Task: estimate the LDA result for rubidium hexafluorobromate (RbBrF6) in R-3m.
Answer: elastic constant C33 52.15 GPa, elastic constant C44 11.29 GPa, Poisson's ratio (Hill average) 0.329, longitudinal speed of sound in a polycrystal 3.657 km/s, transverse speed of sound in a polycrystal 1.847 km/s and elastic Debye temperature 250.5 K

Task: estimate the HSE06 result for CuIr3Ti2Si4 in P-4m2.
Answer: elastic constant C33 357.0 GPa, elastic constant C44 58.47 GPa and Poisson's ratio (Hill average) 0.360